DFT results

Crystal & Space group & Method & Remark & Density of states within about 0.4 eV of the Fermi level [states/eV per atom] \\
\hline
hexagonal Mg$_{3}$PtAl$_{3}$Ge$_{2}$ & P$\bar{6}$2m, #189 & hybrid DFT (HSE06) & doubtful & 0.196 \\